α-quartz SiO2(0001) with 9.7 geminal silanols per nm², then modified (added HCl: 4.2 per nm²), recoil ejection of H3O from the surface, kick along the outward normal to the group H3O as a whole, which has no covalent bonds to the surface and whose O is outermost, 1.44 nm² cell at 0 K, one trajectory after a recoil of 7.099 eV by r2SCAN molecular dynamics -> magnetic moment within the H3O's atomic spheres (at 6.37 fs) 0.00 μB, magnetic moment within the H3O's atomic spheres (at 12.84 fs) 0.00 μB, magnetic moment within the H3O's atomic spheres (at 19.56 fs) 0.00 μB, magnetic moment within the H3O's atomic spheres (at 25.76 fs) 0.00 μB, magnetic moment within the H3O's atomic spheres (at 33.71 fs) 0.00 μB, magnetic moment within the H3O's atomic spheres (at 40.41 fs) 0.00 μB